First-principles data

crystal	space group	case	theory	remark	result
rhombohedral antimony	R-3m	-	r2SCAN	-	lowest optical phonon at the zone centre (negative if imaginary) 112.4 cm⁻¹
Li2Pd	P6/mmm	-	PBE	-	lowest optical phonon at the zone centre (negative if imaginary) -113.2 cm⁻¹
W4SeS7	R3m	(0001)-plane biaxial strain: -0.5%	PBE+D3(BJ)	-	lowest optical phonon at the zone centre (negative if imaginary) 127.5 cm⁻¹; mean electronic relative permittivity 11.91
CsRbCl2	P-3m1	-	PBEsol	-	lowest optical phonon at the zone centre (negative if imaginary) 47.58 cm⁻¹; mean electronic relative permittivity 2.470
CoGe	P213	on the lattice of CoSi	PBE	-	lowest optical phonon at the zone centre (negative if imaginary) 166.4 cm⁻¹
YPtBi	F-43m	-2% uniaxial strain along [111]	PET-MAD-S 1.6+D3(BJ) (machine-learned potential)	-	lowest optical phonon at the zone centre (negative if imaginary) 114.0 cm⁻¹
wurtzite InN	P63mc	-	PET-MAD-S 1.6 (machine-learned potential)	-	lowest optical phonon at the zone centre (negative if imaginary) 87.03 cm⁻¹
Al5NP3As	Cm	-	GFN1-xTB (tight binding)	-	lowest optical phonon at the zone centre (negative if imaginary) 71.11 cm⁻¹
MgZn3O4	Pmm2	(001)-plane biaxial strain: -1%	PET-OMat-S (machine-learned potential)	-	lowest optical phonon at the zone centre (negative if imaginary) 92.71 cm⁻¹
luzonite-type InGa3As4	-	-	PBE+D3	doubtful	lowest optical phonon at the zone centre (negative if imaginary) 57.09 cm⁻¹
HfNiSi	F-43m	biaxially strained by +3% in the (001) plane, cell otherwise fixed	PBEsol	-	lowest optical phonon at the zone centre (negative if imaginary) 219.3 cm⁻¹
MoSTe	-	sheet, -2% biaxial strain in its plane	PBE	-	lowest optical phonon at the zone centre (negative if imaginary) 157.3 cm⁻¹